Computed values

compound & symmetry & case & method & remark & result \\
\hline
CaCH2O3Cl & C2/m & Se substituting for Cl, 1 in 4 & PBE & - & net spin magnetic moment per cell 1 μ_B; largest atomic spin magnetic moment 0.489 μ_B \\
double perovskite MoZnSr2O6 & I4/m & vanadium-on-molybdenum substitution, substitution level 1/4 & r²SCAN+D3(BJ)-ATM & doubtful & net spin magnetic moment per cell 1 μ_B \\